Calculated properties

[AM05] AgAu₂InSb₂ in P4̄m2, No. 115: formation energy from the elements = -0.06 eV atom⁻¹
[PBEsol] Na3TeF in Pm-3m, at 4 GPa: calculated lowest direct bandgap = 2.931 eV
[r2SCAN] HfZrSbN in P6̄m2, No. 187: phonon-limited in-plane resistivity ρ_ab at room temperature = 32.29 μΩ·cm, phonon-limited resistivity along the c axis at room temperature = 26.82 μΩ·cm, dimensionless electron–phonon coupling λ_el-ph = 0.460, electron mean free path at room temperature = 6.386 nm
[r2SCAN+D3(BJ)] InGaSe₂ in P3m1, No. 156, P = 1 GPa: mean atomic volume = 26.0 Å³/atom
[HSE06] BaCuAgGeS₃Se in P1, No. 1: calculated lowest direct bandgap = 2.012 eV
[r2SCAN] Sn₇STe₆ in R3̄m, No. 166: lowest optical-branch frequency at the BZ center (negative for an imaginary mode) = -67.76 cm⁻¹
[PET-MAD-S 1.6 (machine-learned potential)] Sn₄SSe₂Te in P4mm, No. 99: formation energy from the elements = -0.36 eV atom⁻¹
[HSEsol] W₄Se₅Te₃ in P3m1, No. 156: calculated lowest direct bandgap = 0.899 eV